Within r²SCAN+rVV10, Sc4CSeS2 (I4/mmm) (remark: doubtful: the cell and its end members may not have kept one structure) is found to have a Sc₄CS₃–Sc₄CSe₃ mixing energy (I4/mmm endmembers as reference) of 2.913 meV/atom.
Within LDA, Sc₄CSe₂S (I-4m2, no. 119) (remark: doubtful: the cell and its end members may not have kept one structure) is found to have a Sc₄CS₃–Sc₄CSe₃ mixing energy (I4/mmm endmembers as reference) of 7.231 meV/atom.